compound; space group; system; theory; remark; result
freestanding (010)-oriented ZrO2 thin film 6 cation layers thick, cut from the ferroelectric orthorhombic Pca2_1 phase; -; polar axis c, at +1.5% biaxial strain, bare; r²SCAN+rVV10; not checked against measurements; total energy of the uncleaved crystal at matching strain relative to that of undeformed monoclinic bulk (space group P21/c) 52.3 meV per cation
an O vacancy near the interface of amorphous SiO2 on amorphous InGaZnO4 (model 2); -; 6.4 Å into the amorphous InGaZnO4 from interface 2; TASK; "one site in one model; one charge is only metastable; the glass itself may hold the carrier; includes a wider rearrangement of the stack; a lower structure may be missing; the same calculation in HSE06 missed its lab check"; (+2/0) charge transition level above the a-InGaZnO4 VBM 2.60 eV
gas-phase bond fission of MoOCl yielding MoCl + O; -; -; ωB97M-V//ωB97X-D3(BJ); not checked against measurements; bond dissociation energy at 0 K 6.05 eV
otherwise H-passivated (110) surface of Si; -; "band of the rock of CH3 bonded to Si (mixed with the wag of SiH2 bonded to C and Si; Si-C stretch of CH3 bonded to Si; the lower in wavenumber of 2 such; one mode per cell) at the reacting site before the step SiH2CH3* → SiH* + CH4(g) (at two bonded surface atoms (Si-SiH2CH3 and Si-H)), 1.3 nm² cell"; r²SCAN+rVV10; "not checked against measurements; this method's intensities are noisy on Si and Ge, and weak ones by twofold or more"; infrared intensity I_⊥ (per cell, field perpendicular to the surface plane) 4.4 km/mol
a-Al2O3 with a surface OH coverage of 7.2 per nm²; -; "reaction O-[C4H12NSi]* + Ru(EtCp)2 → O-Ru(EtCp)* + [C4H12NSi]EtCp (Ru(EtCp)2 = bis(ethylcyclopentadienyl)ruthenium) at a full inhibitor layer of bis(dimethylamino)dimethylsilane (bound by SiMe2(NMe2)2 + H* → SiC4H12N* + C2H7N; 1.8 per nm²), 1.11 nm² cell, gas at 10 Pa"; transition-state theory on ωB97M-V//r²SCAN+rVV10; "not checked against measurements; from a constrained structure, not a true saddle; one patch of a glass that a learned potential made; the slab has a lower form; with estimated vibrations"; log k (base 10, k in s⁻¹) for the surface reaction from the adsorbed state at 250 °C -48.2
O/TiN(111) (1 ML in bulk-continuation N sites, 1/3 of the O present as OH); -; "Al atom (in C5H14AlO; bonded to O and 2 C, and to O of the surface) of reacted AlMe2(OiPr) (turned into C5H14AlO (with H from the slab, on O)), coverage 1.08 per nm²"; r²SCAN ΔSCF on r²SCAN+rVV10 geometries; "not checked against measurements; an idealized termination; other products may be lower; the hole is probably overscreened in this small cell"; "core-level Al 2p3/2 binding-energy shift (relative to Al bonded to O and 2 C in gaseous AlMe2(OiPr), after adding the adsorbate-free surface's work function) -1.87 eV; final-state (screening) part of the Al 2p3/2 shift (relative to Al bonded to O and 2 C in gaseous AlMe2(OiPr), after adding the adsorbate-free surface's work function) -1.67 eV"
the reaction SiBrCl3* → SiBrCl2* + Cl* on Si-terminated Mo5Si3(110); -; -; r²SCAN+rVV10//rev-vdW-DF2; the same calculation in rev-vdW-DF2 missed its lab check; "activation energy from the adsorbed reactant 0.64 eV; saddle-point energy with respect to the gaseous reactant 0.17 eV"
gaseous SOCl2⁺; -; doublet, cation of: thionyl chloride; ωB97X-D3(BJ); -; "S–O interatomic distance 1.427 Å; S–Cl distance (center to ligand) 1.948 Å; θ_Cl-S-Cl 107 °; angle between the S–Cl and S–O bonds 115 °"
amorphous MoO3 with 4.1 OH per nm² (a model of molybdenum's native oxide) versus amorphous SiO2 with 4.1 OH per nm²; -; "initial uptake of HfCl4 after the inhibitor acetic acid (100 Pa; a layer with a one-molecule gap in each cell wherever it stays), precursor at 10 Pa"; transition-state theory on rev-vdW-DF2//r²SCAN+rVV10 (no better than guessing on published processes); "this method missed its lab check on sticking probabilities; first steps on ideal surfaces, not a film's selectivity; one patch of a glass that a learned potential made; the slab has a lower form; this approach missed its lab check on selectivity; uptake on SiO2 may be too low; uptake on oxidised Mo is rough"; base-10 logarithm of the oxidized-Mo-to-SiO2 uptake rate ratio at 150 °C 1.4
W_5 cluster on the clean TiC(100) surface; -; lowest flat-lying form; r²SCAN+rVV10; -; "minimum W-W interatomic distance in the cluster 2.39 Å; shortest adsorbate–C(surface) distance 1.95 Å; total Bader charge of the cluster 1.53 e; Hirshfeld net spin population N↑ − N↓ of the cluster 2.6 μ_B; adhesion energy of the cluster to the support, without cluster relaxation energy (positive = attractive) 16.03 eV"
alpha-TeO2; P41212; interstitial F; r²SCAN with HSE06 band edges; a lower state may be missing; "highest stable charge state 1 e; lowest charge state that is stable -1 e"
the gas-phase dissociation SiH3I → SiH2I + H; -; -; B2GP-PLYP-D3(BJ)//ωB97X-D3(BJ); not checked against measurements; bond dissociation energy at 0 K 3.71 eV
Cl on O's site in a stack of amorphous Al2O3 between TaN(001) electrodes with 4.8 more O per nm²; -; 2.0 Å from the electrode's outer plane at interface 1, at a site bonded to 2 Al + 1 Ta, 8.0×10¹³ per cm²; DFT (r2SCAN); one site in one model; "Bader electrons gained by the electrode from the defect 0.45; shortest bond distance from the Cl atom, to a neighboring Al 2.21 Å; atoms-in-molecules (AIM) net charge on the chlorine atom -0.81 e"
Ru2SrGe2; I4/mmm, No. 139; r2SCAN structure; r²SCAN + spin-orbit coupling; -; "ρ₀λ product along a (constant mean free path approximation) 24.7 ×10⁻¹⁶ Ω m²; product of bulk resistivity and electron mean free path for current along c, with constant mean free path 29.6 ×10⁻¹⁶ Ω m²; resistivity-mean free path product ρλ in the constant-λ approximation (from the orientationally averaged conductivity) 26.2 ×10⁻¹⁶ Ω m²"
InGaZnO4 in the amorphous state; -; "O atom (of a hydroxyl; neighbours Zn at 1.94 Å (which has 4 O), In at 2.15 Å (5 O), In at 2.30 Å (5 O); H at 1.016 Å; 1.02 Å from the defect) at interstitial H (charge +1; as a hydroxyl; nearest metals In at 2.5 Å, Ga at 2.5 Å, Zn at 2.5 Å, In at 2.5 Å and In at 3.0 Å)"; DFT (r2SCAN); "such values missed their lab check; a learned potential made the glass; the sign means little, as η is near 1"; "¹⁷O quadrupole coupling constant (C_Q) 3.72 MHz; quadrupolar asymmetry 1"
GeSe2 in the amorphous state; -; reaction Se-Se + HF → Se-F + H-Se of one molecule with one Se-Se bond, lowest found in a search over such bonds; PBE0-D3(BJ) on r²SCAN+rVV10 geometries; "barely checked against measurements; a learned potential made the glass; probably about 0.2 eV too low, to judge by coupled cluster on molecules"; saddle-point energy (isolated molecule + pristine glass taken as zero) 1.11 eV